Calculated properties

formula, case, theory, remark, result
amorphous HfO2 film surface with an areal OH density of 6.7/nm², "reaction C6H5FN* + H* → FC6H4NH2 at a full inhibitor layer of FC6H4NH2 (bound by FC6H4NH2 + OH* → C6H5NF* + H2O; 3.3 per nm²), 1.19 nm² cell", transition-state theory on r2SCAN+rVV10, this method missed its lab check on layers' densities and losses; one patch of a glass that a learned potential made; with estimated vibrations, log10(A/s⁻¹) for the forward reaction at 250 °C 13.3; decadic logarithm of the rate constant for the forward step in s⁻¹ at 250 °C 3.1
α-cristobalite SiO2(101) with a surface OCH3 density of 4.9 nm⁻², "HfCl4 adsorbed, 1.63 nm² cell", r2SCAN+rVV10, -, "adsorption-induced change in cell dipole moment, positive with the positive end outward -0.71 e Å; adsorption-energy ZPE correction 0.02 eV; adsorption entropy from harmonic vibrational frequencies at 250 °C and 1 bar -176 J/(mol K)"
(2×2)-O/Ru(0001) with 1/4 ML of O at hcp sites, "reaction [C4H9S]* + MoO2Cl2 → Cl* + [C4H9S]MoO2Cl at a full inhibitor layer of butanethiol (bound by BuSH → C4H9S* + ½ H2; 5.7 per nm²), less one molecule per cell,, 1.76 nm² cell, gas at 10 Pa", transition-state theory on rev-vdW-DF2//r2SCAN+rVV10, "not checked against measurements; from a constrained structure, not a true saddle; the reference layer relaxed to a lower form; the top may be a constrained point on the way into the layer; with estimated vibrations", "Arrhenius activation energy at 400 °C, relative to the adsorbed state 0.75 eV; lg(k/s⁻¹) for the reaction starting from the adsorbed state, 400 °C 7.3; log10 of the back-reaction rate constant in s⁻¹ at 400 °C 10.4; log10 of the reaction probability per surface collision at 400 °C -7.1"
"W (110), bare", "HfCl4 adsorbed on a full inhibitor layer of benzenethiol (bound by PhSH → C6H5S* + ½ H2; 2.0 per nm²), less one molecule per cell,, 1.48 nm² cell", r2SCAN+rVV10, not checked against measurements, "energy of molecular adsorption, with negative values meaning bound -3.19 eV"
clean (100) surface of TiN, "reaction [C4H9S]* + Mo(CO)6 → [C4H9S]Mo(CO)5* + CO at a full inhibitor layer of butanethiol (bound by BuSH → C4H9S* + ½ H2; 5.6 per nm²), 1.78 nm² cell, gas at 10 Pa", transition-state theory on r2SCAN+rVV10, "not checked against measurements; from a constrained structure, not a true saddle; its electronic state is in doubt; the final products' energy is unknown; the reference layer relaxed to a lower form; with estimated vibrations", "log10(r_net / s⁻¹) per site at 150 °C, competing reactions neglected -58.4; log10(r_net / s⁻¹) per site at 250 °C, competing reactions neglected -47.6; log10(r_net / s⁻¹) per site at 350 °C, competing reactions neglected -40.3"
bare Cu(111), "reaction Ru(chd)(CO)3 → Ru(CO)3* + chd* (Ru(chd)(CO)3 = tricarbonyl(1,3-cyclohexadiene)ruthenium) at a full inhibitor layer of 3-hexyne (bound by hexyne → C6H9* + ½ H2; 2.7 per nm²), less one molecule per cell,, 1.48 nm² cell, gas at 10 Pa", transition-state theory on r2SCAN+rVV10, "not checked against measurements; from a constrained structure, not a true saddle; the inhibitors move aside, over an unknown barrier; the top may be a constrained point on the way into the layer; with estimated vibrations", "log10 of the first-order pre-exponential factor for reaction of the adsorbed species in s⁻¹ at 250 °C 12.1; lg(k/s⁻¹) for the reaction starting from the adsorbed state, 250 °C 7.7"
amorphous Si3N4 with 4.3 NH2 and 4.3 NH per nm², "reaction [C9H21NO3Si]H* + Ru(EtCp)2 → [C9H21NO3Si]Ru(EtCp)* + EtCpH (Ru(EtCp)2 = bis(ethylcyclopentadienyl)ruthenium) at a full inhibitor layer of (3-aminopropyl)triethoxysilane (bound by APTES → SiC9H22NO3* + H*; 1.7 per nm²), 1.16 nm² cell, gas at 10 Pa", transition-state theory on r2SCAN+rVV10, not checked against measurements; a spectator ligand has slipped on or left its metal; an unconfirmed saddle; its edge-sharing tetrahedra may be unusually reactive; one patch of a glass that a learned potential made; the reference layer relaxed to a lower form; the separated products may be too high; the slab has a lower form; with estimated vibrations, "log10(r_net / s⁻¹) per site at 150 °C, competing reactions neglected -34.7; log10(r_net / s⁻¹) per site at 250 °C, competing reactions neglected -28.4; log10(r_net / s⁻¹) per site at 350 °C, competing reactions neglected -24.0"
amorphous MoO3 with 4.1 × 10¹⁴ OH/cm² (model of Mo native oxide), "bis(ethylcyclopentadienyl)ruthenium adsorbed on a full inhibitor layer of aniline (bound by aniline + OH* → C6H6N* + H2O; 2.7 per nm²), less one molecule per cell,, 1.46 nm² cell", r2SCAN+rVV10, one patch of a glass that a learned potential made, "shortest C–H distance between the molecule and an inhibitor (C in the molecule, H in the inhibitor) 2.44 Å; vertical position of the precursor's Ru atom relative to the topmost non-hydrogen atom of the unperturbed layer, positive above -1.0 Å; Bader charge of the adsorbate 0.09 e"
"Mo (110), bare", "reaction C6H5* + H2 → C6H6 + H* at a full inhibitor layer of C6H6 (bound by C6H6 → C6H5* + ½ H2; 2.6 per nm²), 1.54 nm² cell, gas at 10 Pa", transition-state theory on optB88-vdW//r2SCAN+rVV10, r2SCAN+rVV10 missed its lab check on layers' densities and losses, "Arrhenius desorption energy E_des of the gaseous product, T = 250 °C 1.86 eV; log10(k_des/s⁻¹) of the gaseous product at 250 °C -0.5"
amorphous WO3 with 4.1 OH/nm² (model of the native oxide on W), "reaction Mo(PhEt)2 → C16H19Mo* + H* (by C-H scission; Mo(PhEt)2 = bis(ethylbenzene)molybdenum), 1.46 nm² cell", optB88-vdW//r2SCAN+rVV10, not checked against measurements; one patch of a glass that a learned potential made, ΔE_rxn (separated reactants → adsorbed products) -0.49 eV